DFT results

At the DFT-PBEsol level, the tetragonal lithium indate(110) surface (t<sub>film</sub> = 6.1 Å) shows an electron affinity of 3.8 eV.

According to DFT-PBEsol, the rhombohedral Ga<sub>2</sub>NP(11-20) surface (space group R3m, no. 160) (t<sub>film</sub> = 3.5 Å) has an electron affinity of 3.4 eV.